{"formula": "AlIn3N2PAs", "sg": "P1", "xc": "hybrid DFT (HSE06)", "calculated Eg [eV]": 0.92}
{"formula": "tetragonal intermetallic TaIr3Al2", "sg": "P4/mmm", "xc": "hybrid DFT (HSE06)", "calculated Eg [eV]": 0.00}
{"formula": "Ru2Rh4In5Ga", "sg": "I4mm", "xc": "hybrid DFT (HSE06)", "calculated Eg [eV]": 0.00}
{"formula": "cubic intermetallic Mg3ZrIr4", "sg": "Im-3m", "xc": "hybrid DFT (HSE06)", "calculated Eg [eV]": 0.00}
{"formula": "rhombohedral ordered Ga0.25Sc0.75N", "sg": "R-3m", "xc": "hybrid DFT (HSE06)", "calculated Eg [eV]": 1.54}
{"formula": "tetragonal YFe2Ga2C (yttrium iron gallium carbide)", "sg": "P4/mmm", "case": "-1.5% biaxial strain in the (001) plane", "xc": "WC", "calculated Eg [eV]": 0.00}
{"formula": "tetragonal intermetallic BaIn2Ga2", "sg": "I4/mmm", "case": "+1.2% biaxial strain in the (110) plane", "xc": "hybrid DFT (HSE06)", "calculated Eg [eV]": 0.00}
{"formula": "BaIrGe2", "sg": "R-3m", "xc": "PBEsol+SOC", "calculated Eg [eV]": 0.00}
{"formula": "Rb4Li2BiSb", "sg": "Amm2", "xc": "DFT (LDA)", "calculated Eg [eV]": 0.42}
{"formula": "rhombohedral Mg3Au3Ge (magnesium gold germanide)", "sg": "R-3m", "xc": "LAK", "calculated Eg [eV]": 0.00}
{"formula": "monoclinic SbSeCl", "sg": "C2/m", "case": "+3% biaxial strain in the (100) plane", "xc": "HSE06+D3", "calculated Eg [eV]": 1.41}
{"formula": "monoclinic CdSbI", "sg": "P21/m", "xc": "HSE06+D3(BJ)", "calculated Eg [eV]": 0.80}
{"formula": "monoclinic BaCdH2O2F2", "sg": "Pm", "xc": "hybrid DFT (HSE06)", "calculated Eg [eV]": 4.94}
{"formula": "Mg2CdHgTe4", "sg": "P3m1", "case": "+2% biaxial strain in the (0001) plane, other dimensions held", "xc": "DD-r2SCANH", "calculated Eg [eV]": 1.25}
{"formula": "cubic intermetallic ZrNbVW", "sg": "F-43m", "xc": "DFT (r2SCAN)", "calculated Eg [eV]": 0.00}
{"formula": "tetragonal AgAuAl2Se4 (silver gold aluminum selenide)", "sg": "I-4", "case": "on the lattice of AgAuGa2Se4", "xc": "HISS", "calculated Eg [eV]": 2.17}
{"formula": "tetragonal CuHg2GaSe4 (copper mercury gallium selenide)", "sg": "I-4", "case": "+2.25% shear strain between [110] and [001]", "xc": "AM05", "calculated Eg [eV]": 0.00}
{"formula": "hexagonal MgHf2C (magnesium hafnium carbide)", "sg": "P63/mmc", "xc": "SCAN", "calculated Eg [eV]": 0.00}
{"formula": "Mg2ZnN2", "sg": "I4/mmm", "case": "-2.4% biaxial strain in the (100) plane", "xc": "r2SCAN0", "calculated Eg [eV]": 2.00}
{"formula": "triclinic ZnScAlSe3Te", "sg": "P1", "case": "on the lattice of ZnGaAlSe3Te", "xc": "hybrid DFT (HSE06)", "calculated Eg [eV]": 2.25}
{"formula": "Hg2InAlI4", "sg": "P1", "case": "+2.25% biaxial strain in the (001) plane, other dimensions held", "xc": "N12-SX", "calculated Eg [eV]": 2.14}
{"formula": "InGaAlSb3", "sg": "Cm", "xc": "SOGGA", "remark": "doubtful: the gap is so narrow that the bands may be crossed or inverted", "calculated Eg [eV]": 0.11}
{"formula": "tetragonal VNbWC3 (vanadium niobium tungsten carbide)", "sg": "I4mm", "xc": "hybrid DFT (HSE06)", "calculated Eg [eV]": 0.00}
{"formula": "trigonal GePb2", "sg": "P3m1", "xc": "r2SCAN+SOC", "calculated Eg [eV]": 0.00}